Calculated properties

indium hafnium oxide In₂HfO₅ (Cmcm); DD-RSH-CAM+SOC; calculated smallest valence-to-conduction band gap at the same k-point: 5.571 eV